Simulation summary

Compound & Space group & Functional & Mean atomic volume [Å³ per atom] \\
\hline
tetragonal Sr₂Pt₆BAs & I4mm & DFT-r2SCAN & 18.2 \\